Relaxed structures from a DFT study of the reaction C2H5* + H* → C2H6(g) (recombinative desorption) at two bonded surface atoms (Al-C2H5 and As-H) on otherwise clean AlAs(110)

They can include metastable forms and reference structures, such as a clean host or a free molecule. Learned potentials proposed many of the starting structures, and made any amorphous part.

A slab (Al30As30C2H18), relaxed in r2SCAN+rVV10 with the first 24 atoms held:
80
Lattice="12.0183 0 0 0 11.331 0 0 0 27.5" pbc="T T F"
H 0 0.912 6
H 4.006 0.912 6
H 8.012 0.912 6
H 2.003 3.366 6.041
H 6.009 3.366 6.041
H 10.015 3.366 6.041
H 0 6.578 6
H 4.006 6.578 6
H 8.012 6.578 6
H 2.003 9.031 6.041
H 6.009 9.031 6.041
H 10.015 9.031 6.041
Al 0 0 7.29
Al 4.006 0 7.29
Al 8.012 0 7.29
As 2.003 4.249 7.29
As 6.009 4.249 7.29
As 10.015 4.249 7.29
Al 0 5.665 7.29
Al 4.006 5.665 7.29
Al 8.012 5.665 7.29
As 2.003 9.915 7.29
As 6.009 9.915 7.29
As 10.015 9.915 7.29
As 0 1.345 9.319
As 4.008 1.344 9.32
As 8.01 1.35 9.313
Al 2.005 2.756 9.254
Al 6.008 2.766 9.269
Al 10.014 2.761 9.268
As 0.001 7.02 9.31
As 4.008 7.002 9.33
As 8.011 7.01 9.32
Al 2.013 8.425 9.269
Al 6.005 8.423 9.265
Al 10.01 8.425 9.263
As 2.007 4.182 11.26
As 6.01 4.16 11.297
As 10.011 4.163 11.299
Al 4.024 5.601 11.334
Al 8.005 5.593 11.303
Al 12.009 5.591 11.277
As 2.007 9.812 11.308
As 6.015 9.814 11.298
As 10.005 9.822 11.29
Al 4.013 11.24 11.289
Al 12.016 11.235 11.284
Al 8.007 11.257 11.285
Al 2.014 2.725 13.237
As 4.03 1.356 13.293
As 8 1.373 13.279
As 12.01 1.354 13.286
As 8.001 7.009 13.324
As 12.015 7.057 13.267
Al 6.008 2.829 13.393
Al 10.008 2.781 13.365
As 4.014 6.97 13.356
Al 2.053 8.437 13.392
Al 5.981 8.435 13.375
Al 9.99 8.453 13.366
Al 11.852 5.248 14.827
Al 4.011 10.836 14.843
Al 12.016 10.828 14.827
Al 8.009 10.859 14.829
Al 7.971 5.149 14.887
As 2.037 4.272 15.168
Al 4.2 5.62 15.437
As 6.016 3.966 15.535
As 9.984 3.97 15.538
As 2 9.687 15.516
As 6.019 9.684 15.504
As 10.008 9.679 15.5
H 1.818 3.299 16.301
C 3.999 6.596 17.129
H 3.102 7.224 17.072
H 4.838 7.296 17.229
H 3.088 4.981 18.292
C 3.931 5.676 18.353
H 4.836 5.071 18.452
H 3.813 6.239 19.283
